DFT results

crystal  space group  system  theory  no-phonon line energy for electron trapping by the defect in charge state 0 [eV]  Franck-Condon shift dFC for capture of an electron by a center of charge 0 [eV]  mean energy of the phonons coupled to electron capture by a center of charge 0 [meV]  lower-bound Huang-Rhys factor for capture of an electron by the defect with charge 0  classical energy barrier to non-radiative electron capture by the defect in charge state 0 [eV]  Eem (radiative e⁻ capture, initial charge 0) [eV]
BaCaGa4O8  Imm2  Li on Ca's site  r²SCAN with HSE06 band edges  3.58  1.80  55  32.7  0.44  1.77
InAl2As3  Cc  As vacancy, site 4a at 0.14 0.09 0.39  r²SCAN+rVV10 with HSE06 band edges  1.04  0.49  16  30.2  0.15  0.55